Calculated properties

- monoclinic ZrO2 (P21/c), C on O's site next to Si on Zr's site, charge +3, at a 3-fold site of O, C1 symmetry: PBEsol at r2SCAN's lattice mean C–O distance (defect C to 2 O neighbours) 1.349 angstrom, mean Si–O distance (defect Si to 2 O neighbours) 1.745 angstrom
- polar orthorhombic hafnium dioxide (Pca2_1, No. 29), C replacing O adjacent to Si replacing Hf, charge +4, at a 4-fold site of O, C1 symmetry: PBEsol at r2SCAN's lattice mean C–O distance (defect C to 2 O neighbours) 1.283 angstrom, mean Si–O distance (defect Si to 2 O neighbours) 1.677 angstrom